DFT results

Calculations on MgMn2Zn [F-43m, #216] with r²SCAN yield a largest atomic moment of 3.89 μB, a magnetisation of 0.01 T, a size of the spin polarisation at Fermi level of 21 % and a lead of parallel spins over the best other order of -298 meV per magnetic atom. With r²SCAN, we obtain for Mn5PdPt4 [P4/m] a volume of 15 Å³ per atom. Calculations on BaMnTaO5 [P-1, #2] with r2SCAN+U yield a computed least direct gap of 2.30 eV. Calculations on Y6B [Pmma, #51] with r²SCAN yield a density of 4.42 g/cm³, an energy above competing phases of 20 meV/atom, a cohesive energy of 4.53 eV/atom and a states at Fermi level of 0.74 per eV per atom.